{"formula": "monoclinic ordered Ge1.5Si1.5N4", "sg": "Pm, #6", "case": "uniaxial [100] strain of +1.5%", "xc": "HSE06@PBE", "calculated band-gap energy [eV]": 4.5}
{"formula": "orthorhombic LiLaCr2O6 (lithium lanthanum chromium oxide)", "sg": "Pmc21, #26", "xc": "PBE+U", "enthalpy of formation [eV per atom]": -2.5}
{"formula": "BaCaVO4", "sg": "I4mm", "case": "-3% biaxial strain in the (100) plane", "xc": "DFT-PBE", "remark": "doubtful: the k-mesh, or the interpolation on it, may be too coarse", "near-Fermi-level density of states (DOS, window half-width ≈ 0.2 eV) [states/eV per atom]": 0.370}
{"formula": "trigonal ZrCr2N3 (zirconium chromium nitride)", "sg": "P-3m1, #164", "case": "using the ZrTi2N3 cell parameters", "xc": "DFT-PBEsol", "largest atomic spin magnetic moment [μB]": 2.205}